Simulation summary

| Compound | System | Method | Remark | Arrhenius activation energy of the reaction from the adsorbed state (400 °C) [eV] | Log10 of the rate constant of the reaction from the adsorbed state in s⁻¹ (400 °C) | Log10 of the reverse rate constant in s⁻¹ (400 °C) | Log10 of the reaction probability per collision (400 °C) |
|---|---|---|---|---|---|---|---|
| amorphous SiO$_2$ with 4.1 OH per 100 Å² of surface | reaction O-H* + MoO2Cl2 → O-MoO2Cl* + HCl at a full inhibitor layer of (dimethylamino)trimethylsilane (bound by SiMe3(NMe2) + H* → SiC3H9* + C2H7N; 2.8 per nm²), A = 1.45 nm², P = 10 Pa | transition-state theory on HSE06-D3(BJ)//r2SCAN+rVV10 | not checked against measurements; one patch of a glass that a learned potential made; the slab has a lower form; with estimated vibrations | 1.15 | 2.8 | 7.5 | -10.3 |